{"formula": "Mo(EtCp)2 adsorbed on Mo(110)", "xc": "rev-vdW-DF2", "Mo-H bond length of the adsorbed species [angstrom]": 2.17}
{"formula": "MoHCp adsorbed on Mo/Si-terminated tetragonal MoSi2(110)", "xc": "rev-vdW-DF2", "Mo-H bond length of the adsorbed species [angstrom]": 1.88}
{"formula": "MoH2Cp2 adsorbed on Si-terminated Mo3Si(110)", "xc": "rev-vdW-DF2", "Mo-H bond length of the adsorbed species [angstrom]": 1.85}